Calculated properties

| Compound | System | Method | Remark | Frozen-ion piezoelectric constant e33 [C/m2] | Internal-strain term of e33 [C/m2] | C33 (clamped-ion) [GPa] |
|---|---|---|---|---|---|---|
| wurtzite GaN with 16.7% Zn and 16.7% Ti on the cation sublattice | film orientation (0001), -2% biaxial strain, single quasi-random Ga32Zn8Ti8N48 supercell, mono-domain | r²SCAN+rVV10 | - | -1.11 | 1.70 | 451 |
| wurtzite-type GaN with boron substituted on 4.17% of the cation sites | film orientation (0001), -3% biaxial strain, single quasi-random Ga46B2N48 supercell, mono-domain | r²SCAN+rVV10 | - | -0.96 | 1.35 | 537 |
| polar orthorhombic (Pca21) HfO2 with Gd on 6.25% of the cation sites and compensating vacancies on 1.56% of the O sites | Hf30Gd2O63 SQS (one configuration), (001) film, in-plane strain +3% biaxial, single domain, long axis labelled 1, polarization axis labelled 3 with its sense taken from the fluorite parent | r²SCAN+rVV10 | - | 0.50 | -3.18 | 411 |
| ZrO2 (polar orthorhombic, Pca2_1) with La on 6.25% of cation sites and O-site vacancies of which 1.56% of O sites are compensating and 1.56% uncompensated | zero stress, single Zr30La2O62 SQS, single domain, axis 1 ∥ long axis, axis 3 ∥ P (fluorite reference) | r²SCAN+rVV10 | the gap is narrow, which makes responses unsure | 0.58 | -2.38 | 401 |